- hexagonal Al₆Fe₂BaSi₃ (space group P6/mmm, hexagonal): DFT-PBEsol phonon-limited resistivity at 300 K 40.4 μΩ cm
- Na2Zn3As2Te (space group P63mc): DFT-r2SCAN energy of formation -0.57 eV/atom
- rhombohedral CrFeLi₂O₄ (space group R3̄m, rhombohedral): r2SCAN+U calculated least direct gap 1.49 eV
- cubic BaSb₃ (space group Pm3̄m, cubic): r2SCAN+rVV10 volume 30.4 Å³/atom
- tetragonal Zn₆Sc₅La (space group P4/mmm, tetragonal): DFT-r2SCAN highest vibration at Γ, without the longitudinal shift 222 cm⁻¹, lowest optical vibration 51 cm⁻¹, frequency of La in step with its own copies 79 cm⁻¹
- hexagonal PbTl₂Pt₃ (space group P6/mmm, hexagonal): DFT-r2SCAN density 14.92 g/cm³, cohesive energy 4.09 eV/atom, states at Fermi level 0.529 per eV per atom
- tetragonal BiAuBaLiP (space group P4/nmm, tetragonal): DFT-PBE energy of formation -0.71 eV/atom
- orthorhombic Sn₂Lu (space group Cmcm, orthorhombic): DFT-r2SCAN volume 25.0 Å³/atom
- tetragonal CoK₂H₅ (space group P4/mmm, tetragonal): DFT-PBE volume 14.5 Å³/atom
- tetragonal Ir₂SrLi₅ (space group P4/mmm, tetragonal): DFT-r2SCAN net moment 0.00 μB/atom
- CoP2 (space group Pnnm): DFT-r2SCAN density 5.16 g/cm³, energy above competing phases 36 meV/atom, cohesive energy 4.32 eV/atom, states at Fermi level 0.28 per eV per atom; vs experiment: CoP2 (monoclinic, P21/c): density 5.08 g/cm³ (300 K)
- Li4Au2InSn (space group P-4m2): r2SCAN, for the best-conducting or the mean polarisation energy of the lowest plasmon for the best-conducting or the mean polarisation 2.63 eV
- triclinic LiPHF₅ (space group P1, triclinic), gap: G0W0: the Bethe-Salpeter equation (on r2SCAN's bands, from G0W0's gap) calculated photon energy of the first bright exciton (counted from G0W0's gap) 10.25 eV
- tetragonal NdSbTe (space group P4/nmm, tetragonal): r2SCAN+rVV10 density 7.34 g/cm³, energy above competing phases -109 meV/atom, states at Fermi level 0.18 per eV per atom
- tetragonal Tl₃Ca (space group I4/mmm, tetragonal): DFT-r2SCAN shear modulus 12.9 GPa, Young's modulus 34.6 GPa
- monoclinic TlI₃ (space group C2/m, monoclinic): r2SCAN+rVV10 volume 41.7 Å³/atom